Computed values

r²SCAN+rVV10 run on Cmcm Sr2Ta2O7(010) on R-3m RbYS2(10-14) finished: work of separation W_sep = 0.831 J/m^2, shortest nearest-neighbour distance across the interface = 2.41 Å, interfacial dipole shift = -0.248 eV
r²SCAN+rVV10 run on VTc(110) (Pm-3m)/ZnF₂(110) (P4₂/mnm) finished: shortest nearest-neighbour distance across the interface = 2.04 Å, interfacial dipole shift = -0.887 eV